Simulation summary

Calculations on Ag3Ge2 [C2/m] with DFT (r2SCAN) yield an E_f of 0.14 eV per atom.
Calculations on Sc2Sn [P-62m] with DFT (r2SCAN) yield a maximum local moment m_max of 0.63 μ_B, a saturation magnetization of 0.32 T, a spin polarization ratio at the Fermi energy (absolute value) of 72 % and a min(E_non-FM) − EFM of 33 meV per magnetic atom.